Simulation summary

DFT-HSE06 gives KAlO₂ [I4̄2d] a calculated energy gap of 5.75 eV. DFT-PBE predicts that Cu₂PtAl [F4̄3m] has a density of 10.75 g/cc, a decomposition energy ΔE_d (compound minus competing phases) of 66 meV per atom, an E_coh of 4.46 eV atom⁻¹ and a N(E_F) of 0.33 per eV per atom. DFT-r2SCAN gives LaRhZn [Pnma] a density of 8.29 g/cc, a decomposition energy ΔE_d (compound minus competing phases) of 7 meV per atom, an E_coh of 4.31 eV atom⁻¹ and a N(E_F) of 0.487 per eV per atom. DFT-r2SCAN predicts that Mg₂VN₃ [Cmc2₁] has a net magnetic moment μ of 0.00 μB per atom. DFT-r2SCAN predicts that Rb2K2OF2 [Cmmm] has a density of 2.99 g/cc, a decomposition energy ΔE_d (compound minus competing phases) of 53 meV per atom and an E_coh of 3.20 eV atom⁻¹. r²SCAN+U gives ScZr₂V₂F₁₅ [R3c] a calculated E_g^dir of 1.68 eV. DFT-PBE predicts that V₅N₂H₄ [I4/mmm] has a G-modulus of 105 GPa and a Young's modulus of elasticity of 261 GPa. DFT-PBE predicts that SrMn₂SiP [P4/mmm] has a density of 4.91 g/cc, a decomposition energy ΔE_d (compound minus competing phases) of 114 meV per atom, an E_coh of 4.04 eV atom⁻¹ and a N(E_F) of 0.54 per eV per atom. DFT-HSE06 gives KBaHgBi [F4̄3m] a formation energy of -0.70 eV atom⁻¹. DFT-r2SCAN gives HfZr₃Ni₂ [Fmm2] a mean atomic volume of 18.2 Å³ per atom. DFT-PBE predicts that BaGeN₂ [Cmce] has a density of 5.82 g/cc, a decomposition energy ΔE_d (compound minus competing phases) of -59 meV per atom and an E_coh of 4.53 eV atom⁻¹. PBEsol's harmonic phonons, and in part a learned potential's expansion of a structure that it relaxed and DFT didn't gives KTlBr₂ [P4/mmm] a zero-point renormalization of the band gap of -106 meV, an E_g(300 K) − E_g(static) of -231 meV and an E_g temp. coefficient (near 300 K) of -0.550 meV/K. rev-vdW-DF2 predicts that PdSe₆I₂ [P1̄] has a calculated energy gap of 0.41 eV. DFT-r2SCAN gives MgPtO₃ [R3̄] a net magnetic moment μ of 0.00 μB per atom. DFT-r2SCAN gives La₂Au₇Sb₃ [R32] a formation energy of -0.56 eV atom⁻¹. DFT-r2SCAN gives MnFeB [C2/m] a formation energy of -0.23 eV atom⁻¹. r²SCAN+U gives CaVF₆ [R3̄] (remark: the magnetic order is undecided) a net magnetic moment μ of 0.12 μB per atom. vdW-DF-cx gives Ag2CuNbSe4 [P-42m] a formation energy of -0.38 eV atom⁻¹. DFT-PBE gives CeSmAl₂O₆ [Pmc2₁] a G-modulus of 108 GPa and a Young's modulus of elasticity of 269 GPa. r²SCAN+rVV10 predicts that Si₂NF₅ [P2₁] has a formation energy of -2.95 eV atom⁻¹. DFT-r2SCAN gives Y₂MgCo₂ [P4/mbm] a mean atomic volume of 21.0 Å³ per atom. r²SCAN+U predicts that Co₂Nb₄O₁₃ [C2/m] has a density of 4.84 g/cc. DFT-PBE predicts that CrTiCl₈ [F4̄3m] has a density of 1.44 g/cc, a decomposition energy ΔE_d (compound minus competing phases) of 1 meV per atom and an E_coh of 3.40 eV atom⁻¹. DFT-r2SCAN gives AgTcO(PO4) [C2/c] a maximum local magnetic moment of 1.43 Bohr magnetons, a magnetisation μ_0M of 0.00 T and an energy of the lowest non-ferromagnetic order relative to the ferromagnetic state of -236 meV per magnetic atom. DD-r²SCANH with spin-orbit coupling predicts that KCu₃Se₂ [C2/m] has an E_g^dir − E_g (DD-r2SCANH) of 0.01 eV. DFT-r2SCAN predicts that Mn₂Ru(CN)₆ [P3̄1m] has a net magnetic moment μ of 0.00 μB per atom. DFT-r2SCAN predicts that MnRh₃Ti₂Te₃ [Imm2] has a density of 7.96 g/cc, a decomposition energy ΔE_d (compound minus competing phases) of 53 meV per atom, an E_coh of 4.64 eV atom⁻¹ and a N(E_F) of 0.63 per eV per atom. DFT-r2SCAN predicts that CuBeScTe₃ [R3m] has a net magnetic moment μ of 0.00 μB per atom. r²SCAN+rVV10 predicts that AgBiTe₂ [P2/m] has a density of 7.32 g/cc and an E_coh of 2.83 eV atom⁻¹. Experiment gives AgBiTe2 (phase not stated) a density of 8.14 g/cm³ (X-ray density). r²SCAN+U+rVV10 gives Rb2MoSCl4 [C2/m] (remark: the magnetic order is undecided) a net magnetic moment μ of 0.00 μB per atom. DFT-r2SCAN predicts that TaRuGe [Pnma] has a calculated energy gap of 0.00 eV. r²SCAN+U+rVV10 gives NiCl₃ [P1̄] a mean atomic volume of 20.9 Å³ per atom.